First-principles data

formula; space group; functional; remark; calculated E_g [eV]; measured
orthorhombic CaMgPtSn; Cmc21; HSE06; -; 0.00; -
U2I6Br; P1; HSE06; -; 0.69; -
orthorhombic DyN2P; Pmmn; HSE06; 4f levels left out; 1.72; -
orthorhombic Ba13Sr3; Amm2; r2SCAN; -; 0.00; -
monoclinic Au4Ca3Sn2; C2/m; r2SCAN; -; 0.00; -
orthorhombic Br5CaCs2Li; Cmc21; HSE06; -; 5.54; -
tetragonal Cl2O3SiSr2; I4/m; r2SCAN; -; 5.88; -
orthorhombic P3PdSi2; Imm2; r2SCAN; -; 0.00; -
Ra2PoF8; Imm2; HSE06; -; 6.46; -
orthorhombic F6HgSr2; Immm; HSE06; -; 5.04; -
monoclinic Br8Ga2Ge; C2/m; HSE06; -; 3.58; -
NaZn(CO3)2; R-3; HSE06; -; 0.00; -
monoclinic Ba2LiN4Re; P21/m; HSE06; -; 2.83; -
tetragonal AgCu2F8Tl; I422; HSE06; -; 2.34; -
UNiAs2; P4/nmm; HSE06; -; 0.00; -
BaAg2SiSe2S2; C2; HSE06; -; 1.60; -
triclinic C15H14BrCuN3O2; P-1; HSE06; -; 3.38; -
Na2BeSe2; Ibam; HSE06; -; 3.80; -
orthorhombic AlSiSr2; Amm2; r2SCAN; -; 0.00; -
K2Na2Sn3S8; C2/c; r2SCAN+rVV10; -; 2.14; K2Na2Sn3S8 (monoclinic): band gap = 2.38 eV
tetragonal Ba2CaCu2HgO6; P4/mmm; HSE06; -; 1.49; -
triclinic Ag2F8FeRb; P-1; HSE06; -; 2.73; -
orthorhombic Fr2Te3Ti; Cmcm; r2SCAN+rVV10; -; 0.71; -
triclinic FNPd; P-1; HSE06; -; 0.57; -